compound & symmetry & functional & ρ [g/cm³] & energy relative to the most stable decomposition products [meV atom⁻¹] & cohesive energy per atom [eV per atom] & N(EF) [per eV per atom] \\
\hline
BaIr3Ge2 & P6/mmm, No. 191 & DFT (r2SCAN) & 12.93 & 89 & 5.67 & 0.30 \\
B2 NiGa & Pm-3m, No. 221 & DFT (r2SCAN) & 8.95 & 45 & 4.09 & 0.40 \\
W15CoRu48 & Fmm2, No. 42 & DFT (r2SCAN) & 14.23 & 9 & 6.70 & 0.93 \\
ScTiSn & P4/nmm, No. 129 & DFT (r2SCAN) & 5.41 & -11 & 4.56 & 0.63 \\